Calculated properties

La<sub>4</sub>Rh<sub>4</sub>PbSi<sub>3</sub> in I4mm, no. 107 by OFR2 (remark: doubtful: it includes the strain energy of another functional's geometry) -> formation energy from the elements -0.8 eV atom⁻¹
PtTiCuAl<sub>3</sub> in Pmm2, no. 25 by r²SCAN -> formation energy from the elements -0.5 eV atom⁻¹